Calculated properties

Formula; System; Functional; ¹⁷O nuclear quadrupole coupling e²Qq/h [MHz]; Integrated spin magnetization in the atom's Voronoi volume [electrons]
α-quartz SiO2; N(O)-Cu(i) associate, charge +2, spin 1, about C1 symmetry, nucleus: O with 2 Si at 1.66 to 1.67 Å and 1 Cu at 2.21 Å, 3.33 Å from the atom with the most spin; r2SCAN on HSE06 geometries; 4.72; 0.061
monoclinic HfO2; Ru(Hf) center, charge +2, spin 1, about C1 symmetry, nucleus: O with 1 Ru at 1.91 Å and 2 Hf at 2.19 Å, 1.91 Å from the atom with the most spin; r2SCAN on HSE06 geometries; -6.14; 0.218